DFT results

With GGA-PBEsol, we obtain for K$_{2}$CaRhSi in P4/nmm (compare: mixture) an electronic band gap from the PBE functional revised for solids (PBEsol) of 0.00 eV.